compound, space group, method, result
Zn₂AuGaO₄, P3m1, r²SCAN, crystal density 7.77 g/cm³; energy of cohesion 3.87 eV per atom; total density of states (TDOS) at EF 0.126 per eV per atom
CeCo2P2, P4/nmm, r²SCAN, crystal density 7.48 g/cm³; energy of cohesion 5.07 eV per atom; total density of states (TDOS) at EF 0.388 per eV per atom
WOsPt, Pnma, r²SCAN, E_hull (compound itself excluded from the hull) 81 meV atom⁻¹; energy of cohesion 7.37 eV per atom; total density of states (TDOS) at EF 0.51 per eV per atom
CaFe₄Au₃O₁₂, Im-3, r²SCAN, max. atomic moment 3.70 Bohr magnetons; spontaneous magnetization 0.00 T; unsigned degree of spin polarisation at EF 0.0 %; energy by which FM order is favored over the best competing order -87 meV per magnetic atom